We ran LDA on Ti substituting for V in Ca2VO3 [C2/m] (1 in 8) and found that its total spin magnetic moment of the cell is 1 μB and its largest on-site spin moment is 2.710 μB. We ran vdW-DF-cx on Sr substituting for Sc (site 1 of 3) in Sc3GaAl4N8 [Cm] (1 in 6) and found that its total spin magnetic moment of the cell is 0.997 μB and its largest on-site spin moment is 0.345 μB. When a neutral Co vacancy in YMnCo4 [F-43m] (24-atom cell) is calculated with GGA-PBEsol (remark: doubtful), the total spin magnetic moment of the cell is 35.88 μB. When neutral As<sub>In</sub> (site 1 of 2) in InGa<sub>2</sub>N<sub>2</sub>As [P3m1, #156] (48-atom simulation cell) is calculated with r²SCAN (remark: doubtful), the total spin magnetic moment of the cell is 0.000 μB. When a neutral Ce-on-Ga antisite (next to 5 Ga) in CePdGa6 [P4/mmm] (32-atom cell) is calculated with GGA-PBEsol (remark: doubtful: the cells may be in different spin or electronic states, so their differences needn't come from the stated change), the total spin magnetic moment of the cell is 3.072 μB. When neutral Ag<sub>Ni</sub> in Ni<sub>2</sub>AgZnF<sub>8</sub> [Cmmm, #65] (24-atom simulation cell) is calculated with r²SCAN (remark: not the ground state), the total spin magnetic moment of the cell is 5.028 μB and the largest on-site spin moment is 1.724 μB. We ran SCAN+rVV10 on Ni<sub>In</sub> in TlSe-type InGaTe<sub>2</sub> (substituted fraction x = 1/8) and found that its total spin magnetic moment of the cell is 1 μB and its largest on-site spin moment is 1.074 μB. When neutral V<sub>Na</sub> (site 2 of 2) in NaO [P6<sub>3</sub>/mmc, #194] (32-atom simulation cell) is calculated with GGA-PBEsol, the total spin magnetic moment of the cell is 0.999 μB and the largest on-site spin moment is 0.125 μB. When a neutral La vacancy in BaMgLa2O5 [Immm] (45-atom cell) is calculated with GGA-PBEsol, the total spin magnetic moment of the cell is 3 μB and the largest on-site spin moment is 0.311 μB. When N<sub>O</sub> (site 2 of 3) in Pb<sub>3</sub>Hf<sub>2</sub>SnO<sub>9</sub> [P3m1, #156] (substituted fraction x = 1/18) is calculated with HSE06, the total spin magnetic moment of the cell is 1 μB. We ran r²SCAN on neutral Vac<sub>O</sub> (site 1 of 5) in Ni<sub>2</sub>VPO<sub>7</sub> [Cm, #8] (33-atom simulation cell) (remark: doubtful) and found that its total spin magnetic moment of the cell is 10 μB and its largest on-site spin moment is 1.662 μB. We ran PBEsol+D3 on neutral Ca<sub>i</sub> in CaI<sub>2</sub> [R-3m, #166] (36-atom simulation cell) and found that its total spin magnetic moment of the cell is 0.000 μB and its largest on-site spin moment is 0.000 μB.